First-principles data

Crystal, System, Functional, Remark, Result
a free-standing (010) film of 6 cation layers cut from monoclinic (P21/c) HfO2, with 2 NH3 taken up on each face per 26 Å² cell, r2SCAN+rVV10, not checked against measurements, "effective coordination number in cation layer 1 (counted from the surface, mean of both faces) 6.5; effective coordination number in cation layer 2 (counted from the surface, mean of both faces) 6.7; effective coordination number in cation layer 3 (counted from the surface, mean of both faces) 6.8"
T-phase (P42/nmc) ZrO₂ (112) film with 8 layers of metal ions and vacuum on both sides, "(a, b, c) = (3.6, 3.6, 5.2) Å for indexing, 2:1 F-for-O exchange on both faces, 2 O replaced per face per 37 Å² cell", r2SCAN+rVV10, not checked against measurements, "effective coordination number in cation layer 1 (counted from the surface, mean of both faces) 5.2; effective coordination number in cation layer 2 (counted from the surface, mean of both faces) 6.7; effective coordination number in cation layer 3 (counted from the surface, mean of both faces) 6.05; effective coordination number in cation layer 4 (counted from the surface, mean of both faces) 6.3"
a free-standing (111) film of 3 cation layers cut from polar orthorhombic (Pca21) Hf0.5Zr0.5O2, "polar axis c, Hf and Zr in alternate planes, bare", r2SCAN+rVV10, not checked against measurements, effective coordination number in cation layer 1 (counted from the polarization's positive face) 5.5; effective coordination number in cation layer 2 (counted from the polarization's positive face) 6.7; effective coordination number in cation layer 3 (counted from the polarization's positive face) 5.7